Task: estimate the r2SCAN on r2SCAN+rVV10 geometries result for one H2O molecule in Al$_{2}$O$_{3}$ (amorphous) (most stable site in a single supercell, center 1.59 Å from the nearest unperturbed host atom, shortest guest–host distance d(H–O) = 1.64 Å) (remark: not checked against measurements; a learned potential made the glass; bonds of the glass change; for the intact gas, which may also react with the glass).
Answer: incorporation energy relative to the isolated gas species (negative if bound) -0.96 eV